Computed values

1. peroxide O-O dimer (self-trapped holes, defect charge +2) in amorphous Ga-Zn-O (5:1 Ga:Zn), on atoms within a few Å of an O site at the top of the valence band, originally bonded to Zn at 1.89 Å, Ga at 1.90 Å, Zn at 1.95 Å, Fermi level at the conduction band minimum, against the perfect film: DD-PBE0 (remark: a learned potential made the glass; not checked against measurements, and a related check on crystals missed; one site in one model) defect formation energy E^f[X^q] for q = +2 6.15 eV
2. polar orthorhombic (Pca21) HfO2 with Se on 6.25% of the anion sites, fully relaxed Hf32O60Se4 supercell: r²SCAN+rVV10 (remark: not checked against measurements) theoretical electronic band gap (counting any defect levels) 2.65 eV
3. gaseous AlMe(O2CH), name: (formato)(methyl)aluminium: ωB97M-V without VV10//ωB97X-D3(BJ) permanent electric dipole moment 1.20 D
4. imidazole adsorbed on amorphous SiO2 with 4.1 Si-CH3 per nm², molecular adsorption, coverage 0.69 nm⁻²: r²SCAN+rVV10 (remark: one small patch, and a learned potential made the glass) smallest H-acceptor separation among adsorbate-donated N-H···O hydrogen bonds 2.10 Å
5. amorphous In-Zn oxide (In:Zn = 1:2), In atom (neighbours O at 2.09, 2.14, 2.21, 2.22, 2.23 and 2.33 Å; nearest metal Zn at 3.05 Å; 3.71 Å from the defect) at interstitial H (charge 0; as H on metal; nearest metals Zn at 1.7 Å, In at 2.2 Å, Zn at 2.3 Å, Zn at 2.7 Å and In at 3.2 Å): DFT-r2SCAN (remark: a learned potential made the glass; the structure isn't a minimum in HSE06; this method's Ga and In couplings were 30 to 70% too small in two measured radicals; the isotropic part lacks core polarization; this form is never the stable one in HSE06) isotropic hyperfine constant A_iso of ¹¹⁵In -36.7 MHz, ¹¹⁵In HFCC (smallest-magnitude principal component) -36.2 MHz, ¹¹⁵In hyperfine coupling tensor principal component (intermediate in magnitude) -36.7 MHz, ¹¹⁵In hyperfine coupling tensor principal component (largest in magnitude) -37.0 MHz
6. amorphous In-Ga-Zn oxide (In:Ga:Zn = 4:2:3), O atom (bonded to 2 In and 1 Zn; to 2 In and 2 Zn without the defect; 2.35 Å from the defect) at an O vacancy (charge 0; the missing O was bonded to 2 In and 2 Zn; nearest metals In at 2.1 Å, Zn at 2.1 Å, Zn at 2.6 Å, In at 3.2 Å and In at 3.5 Å): DFT-r2SCAN (remark: such values missed their lab check; a learned potential made the glass; it may ionize in a larger cell; includes a lasting rearrangement of the glass) ¹⁷O QCC (C_Q) 5.78 MHz, η_Q 0.51
7. AlH2Br(ads) → AlHBr(ads) + H(ads) on Al3Sc(111) with mixed Al/Sc termination: harmonic transition-state theory on r²SCAN+rVV10//rev-vdW-DF2 (remark: the same calculation in rev-vdW-DF2 missed its lab check on barriers) log10 k_fwd (s⁻¹) at 200 °C 13.0, log10 k_fwd (s⁻¹) at 300 °C 13.1, log10 k_fwd (s⁻¹) at 400 °C 13.1, log10 of the reverse rate coefficient in s⁻¹ per surface site at 300 °C, for unit coverages of the reacting species 8.8, log10 of the reactive sticking coefficient at 300 °C 0.0
8. 3C-SiC in F-43m, Ni substituting for C (Ni_C), charge-neutral: DFT-r2SCAN Ni displacement from the ideal lattice site 0.30 Å
9. reactant complex for gas-phase abstraction from RuCl2(CO)3 by atomic hydrogen to give RuCl(CO)3 and HCl, multiplicity = 2: r²SCAN-D4//ωB97X-D3(BJ) (remark: not checked against measurements) enthalpy at 298 K with respect to the infinitely separated reactants -121.0 kJ/mol
10. HfSi2 in Cmcm: DFT-PBEsol (remark: not checked against measurements) Schottky formation energy per f.u. (isolated vacancies) 2.48 eV, antisite pair formation energy (non-interacting defects) 4.99 eV, Hf Frenkel defect formation energy per pair, non-interacting limit 7.06 eV, Si Frenkel defect formation energy per pair, non-interacting limit 4.32 eV
11. CO on S's site in free-standing monolayer 2H-MoS2: rev-vdW-DF2 (remark: a lower bound, as the guest's own compounds aren't counted; not checked against measurements) E_f(q=0) under Mo-rich conditions with graphite and O2 gas as the C and O references -0.23 eV, E_f(q=0) under S-rich conditions with graphite and O2 gas as the C and O references 1.11 eV
12. SiH3N(C(CH3)(NCH3))(CH3)* → Me-amd* + SiH3* on the Si-terminated CoSi2(111) surface, Me-amd: N,N'-dimethylacetamidinate: rev-vdW-DF2 (remark: this method missed its lab check) activation energy from the adsorbed reactant 0.78 eV, apparent activation energy relative to the gas-phase reactant -0.32 eV